amorphous oxide of In and Zn in the atomic ratio 2:1, In atom (bonded to 5 O; 2.98 Å from the defect) at interstitial H (charge -1; as H on metal; nearest metals In at 1.9 Å, In at 2.0 Å, In at 2.2 Å, In at 3.0 Å and Zn at 3.3 Å)
functional: r2SCAN
remark: not checked against measurements; a learned potential made the glass; usually not the lowest form at this charge; includes a lasting rearrangement of the glass; without the cell's charged background, about 0.2 eV higher per unit of positive charge; with the core hole its sign may differ
initial-state contribution to the In 1s binding energy shift from the average over In atoms in the defect-free film: 0.11 eV
In 1s binding energy shift in the initial-state approximation, relative to the same atom without the defect: 0.00 eV

amorphous oxide of In and Ga in the atomic ratio 2:1, In atom (bonded to 5 O; 3.90 Å from the defect) at an O vacancy holding one H (charge -1; as H on metal; the missing O was bonded to 2 In and 2 Ga; nearest metals In at 1.9 Å, Ga at 2.1 Å, In at 2.2 Å, Ga at 2.3 Å and Ga at 3.4 Å)
functional: r2SCAN
remark: not checked against measurements; a learned potential made the glass; it may ionize in a larger cell; metals trap two of the electrons, and in HSE06 such forms are almost never as stable as charge +1; includes a lasting rearrangement of the glass; without the cell's charged background, about 0.2 eV higher per unit of positive charge; with the core hole its sign may differ
initial-state contribution to the In 1s binding energy shift from the average over In atoms in the defect-free film: -0.37 eV
In 1s binding energy shift in the initial-state approximation, relative to the same atom without the defect: 0.07 eV

amorphous mixed oxide of indium, gallium and zinc in the atomic proportions 3:1:1, In atom (bonded to 6 O; 3.39 Å from the defect) at interstitial H (charge -1; as H on metal; nearest metals Zn at 1.7 Å, In at 1.8 Å, Zn at 2.8 Å, Ga at 3.1 Å and In at 3.2 Å)
functional: r2SCAN
remark: not checked against measurements; a learned potential made the glass; usually not the lowest form at this charge; without the cell's charged background, about 0.2 eV higher per unit of positive charge; with the core hole its sign may differ
initial-state contribution to the In 1s binding energy shift from the average over In atoms in the defect-free film: -0.16 eV
In 1s binding energy shift in the initial-state approximation, relative to the same atom without the defect: -0.02 eV

amorphous oxide of In and Zn in the atomic ratio 5:1, In atom (bonded to 5 O; 3.31 Å from the defect) at an O vacancy holding two H (charge +2; as one H on metal and a hydroxyl; the missing O was bonded to 2 In and 1 Zn; nearest metals Zn at 1.8 Å, In at 2.2 Å, In at 2.5 Å, In at 3.4 Å and In at 3.4 Å)
functional: r2SCAN
remark: not checked against measurements; a learned potential made the glass; without the cell's charged background, about 0.2 eV higher per unit of positive charge; with the core hole its sign may differ
initial-state contribution to the In 1s binding energy shift from the average over In atoms in the defect-free film: 0.35 eV
In 1s binding energy shift in the initial-state approximation, relative to the same atom without the defect: 0.23 eV

amorphous oxide of In and Ga in the atomic ratio 3:1, In atom (bonded to 6 O; 3.72 Å from the defect) at an O vacancy (charge 0; the missing O was bonded to 4 In; nearest metals In at 1.7 Å, In at 2.2 Å, In at 2.4 Å, In at 2.8 Å and In at 3.3 Å)
functional: r2SCAN
remark: not checked against measurements; a learned potential made the glass; it may ionize in a larger cell; with the core hole its sign may differ
initial-state contribution to the In 1s binding energy shift from the average over In atoms in the defect-free film: -0.02 eV
In 1s binding energy shift in the initial-state approximation, relative to the same atom without the defect: 0.06 eV